Computed values

We ran PBE on neutral antisite S on the Mo sublattice ($\mathrm{S_{Mo}}$) in hexagonal MoWS$_{4}$ (P$\bar{6}$m2) (24-atom cell, chemical potentials of the pure elements) (remark: doubtful: it includes the strain energy of another functional's geometry) and found that its formation energy E$_{f}$ is 6.2 eV.

When a neutral vacancy on the Ta sublattice ($\mathrm{V_{Ta}}$) (4-fold site) in orthorhombic Ta$_{5}$Si$_{3}$ (Fmmm) (32-atom supercell, Si-rich conditions) is calculated with LDA (remark: doubtful: it includes the strain energy of another functional's geometry), the formation energy E$_{f}$ is 1.9 eV.

When a neutral Si vacancy (4-fold site) in GeSi2C2Sn (P3m1) (24-atom cell, from the pure elements) is calculated with PBEsol, the formation energy E$_{f}$ is 1.0 eV.

We ran MACE-MPA-0 (machine-learned potential) on a neutral vacancy on the O sublattice ($\mathrm{V_{O}}$) (next to 4 Mg and 2 Zn) in tetragonal MgZnO$_{2}$ (P4/mmm) (32-atom cell, chemical potentials of the pure elements) and found that its formation energy E$_{f}$ is 6.1 eV.